Computed values

According to LDA, a 4-layer stack of GaSe in AbbA BccB AbbA BccB stacking (site letters run upward through the stack, cations lowercase and anions uppercase) (remark: not checked against measurements; the LDA lacks long-range dispersion) has an interlayer binding energy (per interface) of 8.88 meV/Å². According to r2SCAN, an O atom (bonded to 3 In; 2.83 Å from the defect) at an O vacancy holding one H (charge +1; as H on metal; the missing O was bonded to 3 In and 1 Ga; nearest metals In at 1.9 Å, In at 2.2 Å, In at 2.6 Å, Ga at 2.7 Å and In at 3.8 Å) in amorphous 3:2:1 indium-gallium-zinc oxide (remark: such values missed their lab check; a learned potential made the glass) has a quadrupole coupling C_Q of ¹⁷O of 5.86 MHz and a field-gradient asymmetry η of 0.13. According to r2SCAN, an O atom (bonded to 1 In, 1 Ga and 1 Zn; 2.78 Å from the defect) at interstitial H (charge -1; as a hydroxyl; nearest metals Ga at 2.5 Å, In at 2.7 Å, In at 2.9 Å, In at 2.9 Å and Zn at 3.0 Å) in amorphous InGaZnO4 (remark: such values missed their lab check; a learned potential made the glass; it may ionize in a larger cell; metals trap two of the electrons, and in HSE06 such forms are almost never as stable as charge +1; includes a lasting rearrangement of the glass) has a quadrupole coupling C_Q of ¹⁷O of 4.66 MHz and a field-gradient asymmetry η of 0.19. At the DD-r2SCAN level, C on Si's site next to a vacancy of Si in zinc-blende SiGe in F-43m (an ordered alloy, net spin 0 μB at charge 0 and 1 μB at charge -1) (remark: the same atoms are lower as another defect; the spin is unsure; a lower electronic state was found; such values missed their lab check) shows an emission width at 0 K (electron capture at charge 0) of 0.05 eV and an emission width at 0 K (hole capture at charge -1) of 0.09 eV. According to HSE06 (partly with r2SCAN force constants) + T-matrix and Boltzmann transport, Ru replacing C (Ru_C) in 4H-SiC in P6_3mc (4H, C(k) site, neutral charge state, defect concentration 1×10²⁰ cm⁻³, directionally averaged) (remark: the same calculation in r2SCAN missed its lab check; from a small supercell, whose images affect the defect strongly; rough, as it relaxed to another structure than r2SCAN's; that move may be an artifact of one k-point) has a lattice thermal conductivity at 200 K of 214 W/(m K), a lattice thermal conductivity at 400 K of 110 W/(m K) and a lattice thermal conductivity at 600 K of 79.2 W/(m K). According to transition-state theory on rev-vdW-DF2//r2SCAN+rVV10, the reaction O-H* + O-Mg(C5H5)* → (O)2Mg* + CpH (later ligand exchange; following O-H* + MgCp2 → O-Mg(C5H5)* + CpH; the grafted Mg is bonded to one O and two OH of the surface) on (0001)-oriented α-Al2O3 with a hydroxylated surface, 15.3 bridge-bonded OH per nm² (1.37 nm² supercell) (remark: r2SCAN+rVV10 missed its lab check on barriers; the products lie above the transition state) has a log10 of the rate constant of crossing the barrier in s⁻¹ (100 °C) of 3.7, a log10 of the rate constant of crossing the barrier in s⁻¹ (200 °C) of 5.6, a log10 of the rate constant of crossing the barrier in s⁻¹ (300 °C) of 6.8 and a log10 of the rate constant of crossing the barrier in s⁻¹ (400 °C) of 7.6. At the HSE06 + Boltzmann transport with a constant mean free path level, Cu3Au-type NbIr3 (DFT-r2SCAN optimised crystal structure) (remark: the same calculation in r2SCAN missed its lab check) shows an ordinary weak-field Hall coefficient at 295 K (negative if electron-like) of 0.550 ×10⁻¹⁰ m³/C. According to r2SCAN+rVV10 with HSE06 band edges, As replacing W (As_W) in 2H-WSe2 (best-case growth conditions for incorporation, μ_As = -0.34 eV and μ_W = -1.83 eV with the elemental standard states as zero) (remark: not checked against measurements) has a formation energy with Fermi level at valence band top (charge +1) of 2.92 eV, a formation energy with Fermi level at valence band top (charge 0) of 2.91 eV, a formation energy with Fermi level at valence band top (charge -1) of 3.48 eV and a formation energy with Fermi level in mid gap of 2.72 eV. At the RPBE level, Sr in Im-3m shows a lattice constant a of 4.868 Å. When it is measured, a = 4.84 Å (γ, bcc). At the r2SCAN-D4//ωB97X-D3(BJ) level, gaseous CuCl(OH)⁺ (triplet, cation of: chloro(hydroxo)copper) (remark: the singlet is spin-contaminated, so the true gap is probably about twice this; a ground state's spin is unsure) shows an electronic energy of the singlet relative to the triplet of 0.20 eV. According to PBEsol, the C interstitial at the Σ9 [1-10](114) symmetrical tilt boundary in bcc Mo (0.21 nm² of GB area per C atom, stretched perpendicular to the GB plane at 0 K, in-plane lattice parameters fixed, bicrystal of 36 sites, 4.5 Å minimum width, GBs 14 Å apart, strain measured from the undoped bicrystal length, tension taken as positive) has a normal stress (at 0% strain) of -4.6 GPa, a normal stress (at 3% strain) of 8.0 GPa, a normal stress (at 6% strain) of 18.1 GPa, a normal stress (at 9% strain) of 25.9 GPa, a normal stress (at 12% strain) of 31.8 GPa and a normal stress (at 15% strain) of 35.9 GPa. According to r2SCAN on r2SCAN+rVV10 geometries, a surface Hf atom (bonded to 7 O; 1.6 Å below the adsorbate-free surface's top heavy atom) beside intact adsorbed CO on hydroxylated monoclinic HfO2(-111) surface (2.3 terminal OH/nm², 2.3 bridging OH/nm²) (coverage 0.76 × 10¹⁴ cm⁻²) has a Bader charge of Hf (ground state) of 2.68 e and a Bader charge of Hf (with the core hole, counting its charge) of 2.82 e. At the rev-vdW-DF2 level, c-[CH(O)CH2CHCHCHCH]* + O* → c-[CCHCH2CH(O)CHCH]* + OH* on Ru(10-15) (remark: not checked against measurements) shows a reaction energy (each species adsorbed separately) of 0.51 eV. At the rev-vdW-DF2//r2SCAN+rVV10 level, the reaction O-SiMe3* + GaMe3 → O-GaMe2* + SiMe4 (inhibitor's displacement; following O-H* + SiMe3(NMe2) → O-SiMe3* + HNMe2; the grafted Si is bonded to one O of the surface) on low-cristobalite SiO2(101) with 4.9 single silanol groups per square nanometre (1.63 nm² supercell) (remark: not checked against measurements) shows an adsorption energy before reaction (negative if bound) of -0.69 eV, a reaction energy (from the separated reactants to the separated products) of 0.09 eV, a reaction energy (from the separated reactants to the separated products, at the best site found) of -0.13 eV, a reaction energy (from the separated reactants to the adsorbed products, before desorption) of -0.30 eV and a desorption energy of the gaseous product of 0.39 eV. According to LDA on r2SCAN+rVV10 geometries, substitutional Si_Hf defect at the (110) 180° domain wall of Pca2_1 Hf0.5Zr0.5O2 (with the tetragonal pattern reversed and the polar layers in register, cations ordered in planes that alternate along c, charge 0, defect at (0.5, 0.5, 0) of the non-polar parent's cell, one defect per 74 Å² of wall, wall moving with oxygen crossing the cation plane) (remark: not checked against measurements; depends on the cell's width) has a barrier for the same area of wall without the defect of 0.257 eV. At the PBEsol level, a perovskite superlattice with SrTiO3 and LaScO3 layered parallel to the (110) plane (1 and 1 cation planes in turn, stress-free, space group P21, pseudocubic axes a ≤ b, single domain at 0 K and fixed strain) (remark: the same calculation in r2SCAN+rVV10 missed its lab check; the cell is polar, so this may be a frozen ferroelectric's response; omits the quantum motion that keeps real SrTiO3 non-polar) shows a mean static permittivity of 44.4, a static permittivity normal to the layers of 56.2, a static permittivity along a of 44.4, a static permittivity along b of 45.3 and a static permittivity along c of 43.4.